Calculated properties

According to DFT-PBEsol, Ag<sub>3</sub>AuSn<sub>4</sub> (space group Cmce, orthorhombic) has a formation energy from the elements of -0.07 eV per atom.
According to vdW-DF2, a neutral Cd vacancy (next to 1 S and 3 Se) in Mg2Cd3SSe4 (space group Imm2) (30-atom cell) (remark: doubtful: the moment doesn't fit the electron count, so bands are partly filled on this k-mesh) has a total spin magnetic moment of the cell of 1.546 μ_B and a largest on-site spin moment of 0.374 μ_B.
According to HISS, a neutral V<sub>P</sub> center (site 1 of 3) in AlB<sub>2</sub>InP<sub>4</sub> (space group Pmm2, orthorhombic) (32-atom supercell) has a theoretical HOMO-LUMO gap of 0.000 eV, a total spin magnetic moment of the cell of 1 μ_B and a largest on-site spin moment of 0.179 μ_B.
According to DFT (LDA), a Zr<sub>Ti</sub> center in L12 Rh<sub>3</sub>Ti (12.5% Zr doping) has a D(E) averaged from about 0.4 eV below to about 0.4 eV above E<sub>F</sub> of 0.909 states/eV per atom.